According to r2SCAN ΔSCF on HSE06 geometries, a Hf atom (bonded to 5 O at 1.98 to 2.17 Å and 1 F at 2.72 Å; bonded to the added F; 0.9 Å into the amorphous HfO2 from the interface) at an O vacancy with added F (charge +1; 0.9 Å into the amorphous InGaZnO4 from the interface) in a stack of amorphous HfO2 on amorphous InGaZnO4 (remark: atoms' shifts narrowly missed their lab check; one small model of the interface; includes a wider rearrangement of the stack; the frozen core made Hf's shifts 21% too large in test molecules) has a Hf 4f core-level shift relative to the same atom in the defect-free structure of -0.30 eV. At the B3LYP-D4/C-PCM level, the second transition state in the aqueous cleavage of the W-O bond of WO2(OH)-OWO2OH (a cluster model of WO3) by HCl (3 further explicit waters, etchant at 1 mol/L, its parts already together, a path on which the metal first binds the new group; at this point: W-O breaks) shows a W-O bond distance (bond to the leaving group) of 3.305 Å and an absolute value of the imaginary frequency of 34 cm^-1. Measurements on Co (phase not stated) find a mean surface energy of 2.282 J/m² (high temperature, printed temperature unit doubtful). According to r2SCAN+rVV10 on rescaled PBEsol geometries, Co(20-21) surface (space group P6₃/mmc) (unreconstructed stepped surface, (10-10) terraces with closely spaced top two planes, edge termination second lowest in PBEsol energy, with 6-fold coordinated Co as its least coordinated atom) (remark: not checked against measurements) has a surface formation energy of 3.08 J/m². According to LAK on r2SCAN geometries, an O atom (bonded to 3 Ga; 2.74 Å from the defect) at interstitial H (charge -1; as H on metal; nearest metals Ga at 1.7 Å, Ga at 1.9 Å, Ga at 2.8 Å, Ga at 3.2 Å and Ga at 3.3 Å) in amorphous Ga₂O₃ (remark: such values missed their lab check; a learned potential made the glass; usually not the lowest form at this charge) has a C_Q(¹⁷O) of 6.23 MHz. At the ωB97M-V/SMD//B3LYP-D4 level, the aqueous oxidation of the In-P bond of In(OH)2(H2O)-PH2 (a cluster model of InP) by Br2 (3 further explicit waters, etchant at 1 mol/L, multistep oxidation) (remark: this method missed its lab check; no saddle was found, so a constrained structure stands in for it; includes the metal's uptake of water; the metal may hold too few waters) shows an electronic energy of the first transition state relative to the separated reactants (P-Br forms and Br-Br breaks) of -62.1 kJ/mol and an electronic energy of the second transition state (formation of the P–Br bond) with respect to the isolated reactants of -248.4 kJ mol⁻¹. At the DD-PBE0 on r2SCAN+rVV10 geometries level, a SrTiO₃-based perovskite alloy with 2 Ba on the Sr sublattice and 2 Hf on the Ti sublattice per 8 formula units (SQS (one configuration), zero-stress relaxation, space group Cc) (remark: not checked against measurements) shows a calculated bandgap energy of 4.00 eV. At the DD-PBE0 on HSE06 geometries level, the complex formed by Mg substituting for Hf and Ta substituting for Hf in m-HfO₂ (charge -2, spin 1/2, about C1 symmetry, nucleus: Hf with 7 O at 2.05 to 2.24 Å, 3.43 Å from the atom with the most spin) (remark: hardly checked against measurements for such a metal; the isotropic part lacks core polarization) shows an isotropic hyperfine coupling constant of ¹⁷⁷Hf of 20.6 MHz and a dipolar ¹⁷⁷Hf hyperfine coupling constant T (A∥ = a_iso + 2T) of -0.35 MHz. According to r2SCAN+rVV10 on rev-vdW-DF2 geometries, an ordered monolayer of the phosphonic acid C4H11O3P (R-PO(OH)2 → RPO3H* + ½ H2, R = butyl) on Ta-terminated (0001) face of θ-TaN (3.36 × 10¹⁴ molecules/cm², 1 per cell) (remark: not checked against measurements; the uncoated surface has a lower, rebuilt form; a packing that reacted further is lower, so the layer may not last) has an average reaction energy per adsorbate (uncoated surface and gas as reference, negative = favourable) of -3.42 eV. At the LDA on r2SCAN+rVV10 geometries level, a shorted capacitor of polar (Pca21) ZrO2 (001) between Ti-ended TiN(111) electrodes (8 cation planes thick, rock-salt TiN strained to fit the film, abrupt single-domain model, polarization counted from cubic fluorite, with 1 O removed for each outermost cation at its top interface, polarized toward the top interface) (remark: the same calculation in HSE06 missed its lab check; a band edge is near the Fermi level in r2SCAN+rVV10, so carriers may spill into the film; electrons in the film probably pin an interface's barrier; the film became distorted at an interface) shows an n-type SBH (polarization away from the interface) of 0.71 eV, an n-type SBH (polarization into the interface) of 0.17 eV, a p-type Schottky barrier with polarisation pointing away from the interface of 3.11 eV and a hole barrier height for polarization directed toward the interface of 3.65 eV. At the HSE06 hybrid DFT level, the complex formed by P substituting for N and the N vacancy in wurtzite GaN (spin-polarized, total moment 1 μB at charge state +2 and 0 μB at charge state +1) (remark: one charge is never the lowest (negative U); such values missed their lab check) shows a Franck–Condon shift dFC in charge state +2, from the geometry of charge state +1 of 0.68 eV, a HR factor, q = +2, starting at the q = +1 geometry of 28, an effective phonon energy ħΩ in charge state +2, along the +2/+1 configuration coordinate of 21 meV, a Franck–Condon shift dFC in charge state +1, from the geometry of charge state +2 of 0.85 eV, a HR factor, q = +1, starting at the q = +2 geometry of 30 and an effective phonon energy ħΩ in charge state +1, along the +2/+1 configuration coordinate of 25 meV. At the r2SCAN meta-GGA level, a Ga atom (with a share of the trapped electrons; neighbours O at 1.93, 1.96 and 2.03 Å; nearest metal Zn at 2.43 Å; 2.77 Å from the defect) at interstitial H (charge -1; as a hydroxyl; nearest metals Zn at 2.4 Å, Zn at 2.6 Å, Zn at 2.7 Å, Zn at 2.7 Å and Zn at 2.7 Å) in amorphous Ga-Zn oxide (Ga:Zn = 1:5) (remark: a learned potential made the glass; metals trap two of the electrons, and in HSE06 such forms are almost never as stable as charge +1; includes a lasting rearrangement of the glass) shows a sphere-projected s population difference for the same atom (defective minus defect-free) of 0.13. At the HSE06//r2SCAN+rVV10 level, the removal of one surface atom as WO2F2(g) on initially bare m-WO₃(001) after substitution of 1.8 O/nm² by 2 F per O removed (in-plane supercell area: 1.08 nm2) (remark: not checked against measurements; an upper bound) shows a lowest-energy removal cost among the sites examined, any ligands taken off the surface of 2.41 eV. At the HSE06 hybrid DFT level, wurtzite AlN with In on 16.7% of the cation sites and La on 16.7% of the cation sites (stress-free, one quasi-random Al32In8La8N48 cell) (remark: not checked against measurements) shows an a-axis length of 3.315 Å and a cell parameter c of 5.298 Å. At the harmonic transition-state theory on rev-vdW-DF2 level, the decomposition of surface-bound PtCl₂(CO)₂ to surface-bound PtCl(CO)₂ and Cl on Si-terminated PtSi(011) (b < a < c) bearing an Si precoverage of 15.8 per nm² (periodic surface cell of 1.58 square nanometres) (remark: this method missed its lab check on clean surfaces' barriers; the surface itself rearranges; an adsorbed state may be short-lived; the barrier may be too high, as the path starts above the reactants' lowest state; the saddle has no imaginary mode on a rigid slab; the search may have missed a lower arrangement of the layer; the saddle is mainly another motion than the bond's breaking; may be too fast, as any rise to the separated fragments isn't counted) shows a log10 of the rate constant of the forward reaction in s⁻¹ at 200 °C of 9.5, a log10 of the rate constant of the forward reaction in s⁻¹ at 300 °C of 10.3 and a log10 of the rate constant of the forward reaction in s⁻¹ at 400 °C of 10.8. According to HSE06 on r2SCAN geometries, an O atom (bonded to 1 In, 1 Ga and 1 Zn; 2.64 Å from the defect) at interstitial H (charge -1; as a hydroxyl; nearest metals Zn at 2.5 Å, In at 2.5 Å, Zn at 2.5 Å, In at 2.6 Å and Zn at 2.6 Å) in InGaZnO₄ quenched into the amorphous state at 3 K ps⁻¹ (remark: such values missed their lab check; a learned potential made the glass; it may ionize in a larger cell; metals trap two of the electrons, and in HSE06 such forms are almost never as stable as charge +1; includes a lasting rearrangement of the glass) has a C_Q(¹⁷O) of 5.25 MHz. According to HISS, O_i defect in amorphous Ga-Zn oxide, cation ratio Ga:Zn = 5:1 (site hosting a peroxide (O₂²⁻) unit at defect charge 0, one O lying 1.92 and 2.02 Å from two Ga, the other 1.99 Å from Zn and 2.05 Å from Ga, electron chemical potential at the CBM, ½O₂ reference state) (remark: a learned potential made the glass; not checked against measurements, and a related check on crystals missed; one site in one model) has an energy required to form the defect in charge state 0 of 1.65 eV and an energy required to form the defect in charge state -2 of -3.27 eV.